r²SCAN on HSE06 geometries gives F substituting for O in rutile titanium(IV) oxide (charge 0, spin 1/2, about Cs symmetry, nucleus: Ti with 6 O at 1.92 to 2.00 Å, 3.5 Å from the atom with the most spin) (remark: hardly checked against measurements for such a metal; much of the isotropic part may be the PAW potential's error; the orbital term is left out, and may be large; in a test radical the isotropic part was over 25% off the all-electron value) an isotropic ⁴⁷Ti hyperfine coupling a of -2.95 MHz.